DFT results

hexagonal La2O3, In_La-V_La associate, in the lowest form on its migration path
functional: r2SCAN
remark: a rival form or path lies close; not checked against measurements
P_min (q = -3, EF at VBM), lowest principal value of the elastic dipole tensor Pij (P > 0 for expansion): 0.7 eV
second-largest principal value of the elastic dipole tensor Pij at q = -3 with the Fermi level at the valence band edge (positive sign for expansion): 4.3 eV
largest eigenvalue of the defect force-dipole tensor at charge -3, with the Fermi level at the valence band edge (positive when the defect expands the lattice): 5.9 eV

Si, Zn_Si, in its lowest form at each charge
functional: HSE06
P_min (q = -1, EF at VBM), lowest principal value of the elastic dipole tensor Pij (P > 0 for expansion): -3.0 eV
second-largest principal value of the elastic dipole tensor Pij at q = -1 with the Fermi level at the valence band edge (positive sign for expansion): 4.2 eV
largest eigenvalue of the defect force-dipole tensor at charge -1, with the Fermi level at the valence band edge (positive when the defect expands the lattice): 4.2 eV

ordered Hf0.5Zr0.5O2 (Pc, No. 7), Ag_i, an ordered alloy, in the lowest form on its migration path
functional: r2SCAN
remark: a rival form or path lies close; the supercell may bias an open shell's anisotropy; not checked against measurements
P_min (q = +2, EF at VBM), lowest principal value of the elastic dipole tensor Pij (P > 0 for expansion): 19.3 eV
second-largest principal value of the elastic dipole tensor Pij at q = +2 with the Fermi level at the valence band edge (positive sign for expansion): 22.2 eV
largest eigenvalue of the defect force-dipole tensor at charge +2, with the Fermi level at the valence band edge (positive when the defect expands the lattice): 31.5 eV

beta-Si3N4 (P63/m), P on Si's site next to interstitial O, in its lowest form at each charge
functional: r2SCAN
remark: not checked against measurements
P_min (q = -1, EF at VBM), lowest principal value of the elastic dipole tensor Pij (P > 0 for expansion): -5.7 eV
second-largest principal value of the elastic dipole tensor Pij at q = -1 with the Fermi level at the valence band edge (positive sign for expansion): 6.1 eV
largest eigenvalue of the defect force-dipole tensor at charge -1, with the Fermi level at the valence band edge (positive when the defect expands the lattice): 9.6 eV

wurtzite GaN (P63mc), Si on Ga's site next to a vacancy of Ga, in the lowest form on its migration path
functional: PBEsol
remark: a rival form or path lies close; not checked against measurements
P_min (q = -2, EF at VBM), lowest principal value of the elastic dipole tensor Pij (P > 0 for expansion): -5.5 eV
second-largest principal value of the elastic dipole tensor Pij at q = -2 with the Fermi level at the valence band edge (positive sign for expansion): -5.3 eV
largest eigenvalue of the defect force-dipole tensor at charge -2, with the Fermi level at the valence band edge (positive when the defect expands the lattice): 0.7 eV

Ni (Fm-3m), Al on Ni's site next to a vacancy of Ni, in the lowest form on its migration path
functional: RPBE
remark: a rival form or path lies close; this method missed its lab check
minimum principal component of the elastic dipole tensor (positive = expansive): -3.0 eV
intermediate eigenvalue of the elastic dipole tensor (positive for lattice expansion): -2.4 eV
largest eigenvalue of the defect force-dipole tensor (positive when the defect expands the lattice): -1.7 eV

ZnO, V_O, in its lowest form at each charge
functional: r2SCAN
remark: not checked against measurements
algebraically smallest eigenvalue of Pij, the elastic dipole tensor, in the 0 charge state (positive if the crystal expands): -9.4 eV
intermediate principal elastic dipole component, charge 0 (sign convention: positive = expansive): -9.4 eV
largest principal value of the elastic dipole tensor in charge state 0 (positive for lattice expansion): -9.1 eV

cubic Y₂O₃ (Ia-3, cubic), Mn-for-Y substitution, in its lowest form at each charge
functional: DD-r2SCAN
remark: the supercell may bias an open shell's anisotropy; not checked against measurements
P_min (q = +1, EF at VBM), lowest principal value of the elastic dipole tensor Pij (P > 0 for expansion): -19.2 eV
second-largest principal value of the elastic dipole tensor Pij at q = +1 with the Fermi level at the valence band edge (positive sign for expansion): -19.2 eV
largest eigenvalue of the defect force-dipole tensor at charge +1, with the Fermi level at the valence band edge (positive when the defect expands the lattice): -15.3 eV

AlN, Zr_Al-V_N associate, in its lowest form at each charge
functional: r2SCAN
remark: not checked against measurements
P_min (q = +1, EF at VBM), lowest principal value of the elastic dipole tensor Pij (P > 0 for expansion): 3.4 eV
second-largest principal value of the elastic dipole tensor Pij at q = +1 with the Fermi level at the valence band edge (positive sign for expansion): 6.7 eV
largest eigenvalue of the defect force-dipole tensor at charge +1, with the Fermi level at the valence band edge (positive when the defect expands the lattice): 12.4 eV

bixbyite In2O3 (Ia-3, No. 206), As_In, in its lowest form at each charge
functional: HSE06
remark: not checked against measurements
P_min (q = +2, EF at VBM), lowest principal value of the elastic dipole tensor Pij (P > 0 for expansion): -11.9 eV
second-largest principal value of the elastic dipole tensor Pij at q = +2 with the Fermi level at the valence band edge (positive sign for expansion): -11.9 eV
largest eigenvalue of the defect force-dipole tensor at charge +2, with the Fermi level at the valence band edge (positive when the defect expands the lattice): -4.7 eV

MnP-type NiSi (Pnma, No. 62), Ge_Ni
functional: r2SCAN
remark: not checked against measurements
minimum principal component of the elastic dipole tensor (positive = expansive): 7.5 eV
intermediate eigenvalue of the elastic dipole tensor (positive for lattice expansion): 10.6 eV
largest eigenvalue of the defect force-dipole tensor (positive when the defect expands the lattice): 15.1 eV

4H-SiC (P63mc, No. 186), Si_i, in its lowest form at each charge
functional: DD-r2SCAN
remark: not checked against measurements
algebraically smallest eigenvalue of Pij, the elastic dipole tensor, in the 0 charge state (positive if the crystal expands): 8.8 eV
intermediate principal elastic dipole component, charge 0 (sign convention: positive = expansive): 17.9 eV
largest principal value of the elastic dipole tensor in charge state 0 (positive for lattice expansion): 39.6 eV

Si2N2O (Cmc21, No. 36), H_i, in its lowest form at each charge
functional: r2SCAN
remark: not checked against measurements
P_min (q = -1, EF at VBM), lowest principal value of the elastic dipole tensor Pij (P > 0 for expansion): 0.6 eV
second-largest principal value of the elastic dipole tensor Pij at q = -1 with the Fermi level at the valence band edge (positive sign for expansion): 4.7 eV
largest eigenvalue of the defect force-dipole tensor at charge -1, with the Fermi level at the valence band edge (positive when the defect expands the lattice): 11.7 eV

alpha-quartz SiO2 (P3221, No. 154), Sb_Si, in its lowest form at each charge
functional: HSE06
remark: the supercell may bias an open shell's anisotropy; not checked against measurements
algebraically smallest eigenvalue of Pij, the elastic dipole tensor, in the 0 charge state (positive if the crystal expands): 0.1 eV
intermediate principal elastic dipole component, charge 0 (sign convention: positive = expansive): 1.4 eV
largest principal value of the elastic dipole tensor in charge state 0 (positive for lattice expansion): 8.8 eV

sapphire (Al2O3), Ag_i, in the lowest form on its migration path
functional: HSE06
remark: a rival form or path lies close; not checked against measurements
P_min (q = +1, EF at VBM), lowest principal value of the elastic dipole tensor Pij (P > 0 for expansion): 26.8 eV
second-largest principal value of the elastic dipole tensor Pij at q = +1 with the Fermi level at the valence band edge (positive sign for expansion): 30.5 eV
largest eigenvalue of the defect force-dipole tensor at charge +1, with the Fermi level at the valence band edge (positive when the defect expands the lattice): 49.6 eV

C (Fd-3m, No. 227), B_C-N_C associate, in its lowest form at each charge
functional: DD-r2SCAN
P_min (q = -1, EF at VBM), lowest principal value of the elastic dipole tensor Pij (P > 0 for expansion): 1.5 eV
second-largest principal value of the elastic dipole tensor Pij at q = -1 with the Fermi level at the valence band edge (positive sign for expansion): 1.6 eV
largest eigenvalue of the defect force-dipole tensor at charge -1, with the Fermi level at the valence band edge (positive when the defect expands the lattice): 24.8 eV